| Compound | Space group | System | Method | Remark | Ionization energy [eV] |
|---|---|---|---|---|---|
| Rb2MoO2S2 (001) surface | No. 15 | 12.7 Å film | r²SCAN | - | 5.9 |
| CaHfO3 (0001) surface | No. 148 | 10.1 Å film | PBEsol | - | 4.3 |
| Al2PAs | - | (110) film, about 8 Å thick, with N for the outermost As | HSE06 | - | 5.5 |
| Cs2LiIrBr6 (11-20) surface | No. 164 | 14.9 Å film | r²SCAN | - | 5.4 |
| monoclinic HfO2 (110) surface | - | 3.6 Å film | HSE06 | - | 7.5 |
| Rb2Cd2OSe2 (010) surface | No. 12 | 10.6 Å film | HSE06 | - | 5.1 |
| HgP2 (001) surface | No. 96 | 9.8 Å film | HSEsol | - | 5.2 |
| La2SnI2 | No. 164 | free-standing 2D crystal, 1 layer | HSE06+D3 | - | 4.7 |
| Cs5HF4 (110) surface | No. 87 | 20.1 Å film | optPBE-vdW | - | 3.2 |
| Na2ThAg2Se4 (001) surface | No. 12 | 13.9 Å film | PBEsol | - | 3.8 |
| RbBS2 | - | slab cut parallel to the (11-20) plane, about 8 Å thick, with K for the outermost Rb | HSE06 | - | 4.9 |
| CsTlTe (11-20) surface | No. 156 | 7.5 Å film | PBEsol | - | 3.3 |
| In2GaP2Sb (100) surface | No. 119 | 4.2 Å film | HSE06 | - | 4.9 |
| Cd3Se2Te (010) surface | No. 43 | 6.6 Å film | r²SCAN | - | 5.8 |
| In4Se3S | - | sheet | PBE0@PBE | doubtful | 6.8 |
| Hg2Zn2STe3 (010) surface | No. 8 | 4.3 Å film | HSE06 | - | 6.1 |
| BaGaSbF | P4/nmm | (100) surface, 9.6 Å film | r²SCAN+D3(BJ)-ATM+SOC | - | 3.5 |
| SnGeBi4Te8 | - | Sb_Bi defect (site 1 of 2) in a sheet, 12.5% Sb | r²SCAN+SOC | - | 5.0 |
| CaInO2Cl | C2/m | (100) surface, 21.6 Å film | LDA | - | 6.6 |
| Pb4CdTe5 | - | slab cut parallel to the (100) plane, about 8 Å thick ({322} on the underlying cubic axes) | PBEsol | - | 4.6 |
| RbIO2F2 (100) surface | No. 29 | 12.7 Å film | r²SCAN+rVV10 | - | 6.5 |
| CaCu2Si (11-20) surface | No. 166 | 4.1 Å film | HSE06 | - | 3.8 |
| TlTaSe3 (010) surface | No. 62 | 3.6 Å film | HSE12 | - | 6.7 |
| LiTl2TiCl6 (10-10) surface | No. 164 | 5.9 Å film | MS-PBEl | - | 4.5 |